compound, symmetry, case, theory, nearest-neighbor K-Mg distance (charge state +1) [Å]
Mg3CdTe4, P-43m, "interstitial K, an ordered alloy", DD-RSH-CAM, 3.08